First-principles data

1. K₂TeBr₄I₂ (C2/m): v2-sregTM directionally averaged hole effective mass (harmonic mean) 1.284 m_e